First-principles data

W substituting for Al at the Σ5 (310)[001] symmetric tilt grain boundary in IrAl with the CsCl structure, one solute atom per 0.85 nm² by DFT (PBEsol) (remark: not checked against measurements) => impurity segregation energy at the most favourable site with respect to a substitutional lattice site in bulk IrAl (negative = exothermic) -2.26 eV
S substituting for Al at the metastable form of the coincidence interface of IrAl(110) with O-terminated α-quartz SiO2(0001), one solute atom per 1.27 nm², matched at 10:6 surface cells, rotated by 0°, SiO2 strained by 1.4% and -0.6% by DFT (r2SCAN) (remark: not checked against measurements; an idealized interface, with no sites tried inside the SiO2; the partner has distorted; the clean interface may be only metastable; the host has moments that may be an artifact; the solute relaxes over 1 Å off that site) => impurity segregation energy at the most favourable site with respect to a substitutional lattice site in bulk IrAl (negative = exothermic) -3.55 eV